Calculated properties

r2SCAN+U+rVV10 shifted to the HSE06 gap predicts that cobalt protactinium iodide (CoPaI₆) in P3̄1m has a n⊥c (λ = 589 nm) of 2.73 and an index of refraction along c at a wavelength of 589 nm of 4.11.

r2SCAN+rVV10 gives C24H42Br2N2S2Si2 in P-1 a C 2p orbital occupancy per atom of 3.1, a DOS-weighted average of E − E_VBM over occupied C 2p states of -4.42 eV, a S 3p orbital occupancy per atom of 3.7, a DOS-weighted average of E − E_VBM over occupied S 3p states of -3.66 eV, a Br 4p orbital occupancy per atom of 5.0 and a DOS-weighted average of E − E_VBM over occupied Br 4p states of -2.74 eV.

DFT (r2SCAN) predicts that K2TlBiF6 in R3 has a ΔHf of -2.61 eV per atom.

hybrid DFT (HSE06) predicts that lanthanum bismuth selenide (LaBiSe) in P4/nmm has a calculated bandgap energy of 0.00 eV.